Computed values

rubidium sodium cadmium selenide RbNaCdSe2 (I-4m2) / DFT-PBEsol / bulk modulus K: 21 GPa
LuTaSe4 (P2/c) / HSE03 / bulk modulus K: 67 GPa
tantalum tin selenide TaSnSe2 (P-6m2) / MACE-MPA-0 (machine-learned potential) / bulk modulus K: 59 GPa
barium strontium calcium sulfide BaSr2CaS4 (P2/m) / PET-MAD-S 1.6+D3(BJ) (machine-learned potential) / bulk modulus K: 54 GPa
Al7P2As3Bi2 (R3m) / SevenNet-l3i5 (machine-learned potential) / bulk modulus K: 56 GPa
Cs2Mg2Au2SeS3 (Cm) / DFT-PBEsol / bulk modulus K: 24 GPa
Sr4CdHgAs4 (Cm) / DFT-PBEsol / bulk modulus K: 43 GPa
LaIr3Pt2 intermetallic (P6/mmm) / DFT-PBEsol / bulk modulus K: 234 GPa
potassium magnesium tin sulfide K2MgSnS4 (I-42m) / DFT-PBEsol / bulk modulus K: 26 GPa
barium tin oxide Ba2Sn3O8 (C2/m) / DFT-PBEsol / bulk modulus K: 103 GPa
VRuCo2 intermetallic (P4/mmm) / BEEF-vdW / bulk modulus K: 247 GPa
Y3SeS2 (P-3m1) / PET-OMAD-S (machine-learned potential) / bulk modulus K: 91 GPa
indium aluminum phosphide In5AlP6 (P-4m2) / DFT-PBEsol / bulk modulus K: 70 GPa
ZnBiS2Cl (C2/m) / hybrid DFT (HSE06) / bulk modulus K: 42 GPa
yttrium indium bismuth oxide Y6InBiO2 (Fm-3m) / HSE12s / bulk modulus K: 85 GPa
mercury tin zinc telluride HgSnZn2Te4 (C2/m) / hybrid DFT (HSE06) / bulk modulus K: 53 GPa
MnW2Co3Pt3Ni3 (P-1) / DFT-PBEsol (remark: doubtful: it relaxed to a cell whose proportions differ from the given one's by over 8%) / bulk modulus K: 265 GPa
tantalum tungsten molybdenum nitride Ta2WMoN4 (P3m1) / DFT-PBEsol / bulk modulus K: 375 GPa
BaMg4Ge2Si (P4/mmm) / SevenNet-l3i5 (machine-learned potential) / bulk modulus K: 46 GPa
BaPtInSn2 intermetallic (Imm2) / rev-vdW-DF2 / bulk modulus K: 56 GPa
KHClI (Pm) / hybrid DFT (HSE06) / bulk modulus K: 6 GPa
chalcopyrite BeSnAs2 (I-42d) / DFT (r2SCAN) / bulk modulus K: 68 GPa
SrMgZn4 intermetallic (P6/mmm) / DFT-PBEsol / bulk modulus K: 53 GPa
MgIr2Ga intermetallic (P4/mmm) / PET-OMat-S (machine-learned potential) / bulk modulus K: 187 GPa